Calculated properties

DFT (r2SCAN) predicts that an In atom (bonded to 5 O; 3.91 Å from the defect) at interstitial H (charge -1; as H on metal; nearest metals Zn at 1.6 Å, In at 2.0 Å, Zn at 2.5 Å, Zn at 2.5 Å and Ga at 3.0 Å) in a-InGaZnO<sub>4</sub> (remark: such values missed their lab check, which had only other elements; a learned potential made the glass; usually not the lowest form at this charge) has a ¹¹⁵In NMR quadrupolar coupling parameter C_Q of 237 MHz and a η<sub>Q</sub> of 0.72.